DFT results

O-site F dopant in amorphous InGaZnO (In/Ga/Zn = 1/2/1), on the oxygen site formerly bound to gallium at 1.88 Å, zinc at 2.03 and 2.12 Å and indium at 2.32 Å, Fermi energy at the conduction band edge, with respect to ½F$_{2}$ and ½O$_{2}$; HISS (remark: a learned potential made the glass; not checked against measurements; one site in one model; includes a lasting rearrangement of the glass); formation energy at charge +1: -0.45 eV; formation energy at charge -1: -0.05 eV
SiN(CH3)2 adsorbed on Mo(321); rev-vdW-DF2 (remark: this method missed its lab check); energy of formation from CH$_{4}$(g), NH$_{3}$(g), SiH$_{4}$(g) and H$_{2}$(g): -0.95 eV
SiClN(CH3)2 adsorbed on Ni-terminated δ-Ni2Si(100) (axes b < a < c); rev-vdW-DF2 (remark: this method missed its lab check); formation energy w.r.t. CH$_{4}$(g), NH$_{3}$(g), SiH$_{4}$(g), HCl(g) and H$_{2}$(g): -1.17 eV
B_ad on Ru(10-15); rev-vdW-DF2 (remark: this method missed its lab check); formation energy with BH$_{3}$(g) and H$_{2}$(g) as reference states: -1.88 eV
one F atom replacing one O atom in a-InGaZnO$_{4}$ at a reduced density of 4.75 g/cm³, E$_{F}$ at CBM, vs. ½F$_{2}$ and ½O$_{2}$, original O-site coordination: 1 Zn (2.06 Å) + 2 In (2.07, 2.09 Å); HSE06 (remark: a learned potential made the glass; not checked against measurements; one site in one model); formation energy at charge +1: -0.93 eV; formation energy at charge -1: -1.07 eV
O-site N dopant in amorphous InGaZnO (In/Ga/Zn = 3/1/1), replacing O that was bonded to Zn at 1.96, 2.06 and 2.14 Å and In at 2.08 Å, Fermi energy at the conduction band edge, with respect to ½N$_{2}$ and ½O$_{2}$; DD-PBE0 (remark: a learned potential made the glass; not checked against measurements, and a related check on crystals missed; a single hole may be bound too weakly; one site in one model); formation energy at charge 0: 4.30 eV
Al(CH$_{3}$CH(CH$_{2}$)CH$_{3}$)Cl(ads) on Al$_{3}$Ta(110) (Al-terminated); optB88-vdW//rev-vdW-DF2 (remark: the same calculation in rev-vdW-DF2 missed its lab check); ΔE$_{form}$ (ref. Al(s), CH$_{4}$(g), HCl(g), H$_{2}$(g)): 0.13 eV
interstitial C near the interface of SiO2 on the polar faces of 4H-SiC, 0.6 Å into the amorphous SiO2 from interface 2, the C face, (000-1), of 4H-SiC against SiO2, bonded to 1 C + 2 O at charge +2, bonded to 1 C + 1 H + 1 O + 1 Si at charge -2, Fermi level at the VBM of 4H-SiC, against graphite; HSE06 (remark: one site in one model; includes a wider rearrangement of the stack; the defect moves or rebonds away from this site; not checked against measurements); formation energy of the defect with charge q = -2: 9.16 eV